ThCu₂ (P6/mmm)
functional: r2SCAN+rVV10
heat of formation: -0.2 eV atom⁻¹